Calculated properties

## K<sub>2</sub>PbBr<sub>6</sub> [P2<sub>1</sub>/c, #14]
r2SCAN+rVV10 results
formation energy: -1.22 eV per atom

## Rb<sub>2</sub>CaCeS<sub>4</sub> [P2/m, #10]
r2SCAN+rVV10 results
computed E<sub>g</sub>^dir: 1.20 eV